{"formula": "α-SnO", "case": "two-dimensional structure, layer count 2", "xc": "PBEsol+D3(BJ)", "ionization potential [eV]": 4.6, "experiment": "SnO (P4/nmm): ionisation energy = 4.65 eV (film, p-type, measured in air, photoelectron spectroscopy in air)"}